Calculated properties

Within transition-state theory on optB88-vdW//r²SCAN+rVV10, the reaction Hf(NMe2)4 → C8H23HfN4* + H* (by C-H scission; Hf(NMe2)4 = tetrakis(dimethylamido)hafnium) at a full inhibitor layer of butylphosphonic acid (bound by BuPO3H2 → PC4H10O3* + ½ H2; 5.7 per nm²), less one molecule per cell, on clean Ru(0001) surface (at a gas pressure of 10 Pa, in a 1.57 nm² simulation cell) (remark: not checked against measurements; from a constrained structure, not a true saddle; the reference layer relaxed to a lower form; with estimated vibrations) is found to have a log10 of the first-order rate constant for reaction of the adsorbed species, in s⁻¹, at 250 °C of -33.6. Within transition-state theory on optB88-vdW//r²SCAN+rVV10, the reaction O-H* + Si(OH)(OtBu)3 → O-Si(OtBu)3* + H2O (Si(OH)(OtBu)3 = tris(tert-butoxy)(hydroxy)silane) on amorphous SiO2 with 4.1 OH per nm² (1.45 nm² cell, gas at 10 Pa) (remark: r2SCAN+rVV10 missed its lab check on sticking probabilities; one patch of a glass that a learned potential made; the slab has a lower form; with estimated vibrations) is found to have a log10 of the first-order rate constant for reaction of the adsorbed species, in s⁻¹, at 250 °C of -3.7. The reaction O-H* + Hf(NMe2)4 → O-Hf(NMe2)3* + HNMe2 (Hf(NMe2)4 = tetrakis(dimethylamido)hafnium) at a full inhibitor layer of methanethiol (bound by MeSH + OH* → CH3S* + H2O; 3.3 per nm²), less one molecule per cell, on amorphous HfO<sub>2</sub> with 6.7 OH per 100 Å² of surface (at a gas pressure of 10 Pa, in a 1.19 nm² simulation cell) was studied in transition-state theory on HSE06-D3(BJ)//r²SCAN+rVV10 (remark: not checked against measurements; one patch of a glass that a learned potential made; with estimated vibrations), where its log10 of the first-order rate constant for reaction of the adsorbed species, in s⁻¹, at 250 °C equals 12.3 and its log10 of the reaction probability at 250 °C equals 0.0. The reaction [C2H2N3]* + Hf(NMe2)4 → NMe2* + [C2H2N3]Hf(NMe2)3 (Hf(NMe2)4 = tetrakis(dimethylamido)hafnium) at a full inhibitor layer of 1,2,4-triazole (bound by triazole + NH2* → C2H2N3* + NH3; 3.4 per nm²) on NH<sub>2</sub>/NH-terminated amorphous Si<sub>3</sub>N<sub>4</sub> (4.3 NH<sub>2</sub>/nm², 4.3 NH/nm²) (at a gas pressure of 10 Pa, in a 1.16 nm² simulation cell) was studied in transition-state theory on rev-vdW-DF2//r²SCAN+rVV10 (remark: not checked against measurements; its edge-sharing tetrahedra may be unusually reactive; one patch of a glass that a learned potential made; the slab has a lower form; with estimated vibrations), where its log10 of the first-order rate constant for reaction of the adsorbed species, in s⁻¹, at 250 °C equals -4.8. Within transition-state theory on rev-vdW-DF2//r²SCAN+rVV10, the reaction Hf(NMe2)4 → Hf(NMe2)3* + NMe2* (Hf(NMe2)4 = tetrakis(dimethylamido)hafnium) at a full inhibitor layer of 1-hexyne (bound by BuCCH → C6H9* + ½ H2; 5.4 per nm²) on clean W(110) surface (at a gas pressure of 10 Pa, in a 1.48 nm² simulation cell) (remark: not checked against measurements; from a constrained structure, not a true saddle; with estimated vibrations) is found to have a log10 of the first-order rate constant for reaction of the adsorbed species, in s⁻¹, at 250 °C of -52.5. The reaction O-H* + Mo(PhEt)2 → O-Mo(PhEt)(PhEt·H)* (Mo(PhEt)2 = bis(ethylbenzene)molybdenum) at a full inhibitor layer of acetylacetone (enol) (bound by Hacac + OH* → C5H7O2* + H2O; 3.6 per nm²), less one molecule per cell, on amorphous Al2O3 with 7.2 OH per nm² (1.11 nm² cell, gas at 10 Pa) was studied in transition-state theory on rev-vdW-DF2//r²SCAN+rVV10 (remark: not checked against measurements; a lower path may exist; an unconfirmed saddle; crowded by its periodic images; one patch of a glass that a learned potential made; the slab has a lower form; with estimated vibrations), where its log10 of the first-order rate constant for reaction of the adsorbed species, in s⁻¹, at 250 °C equals -17.4.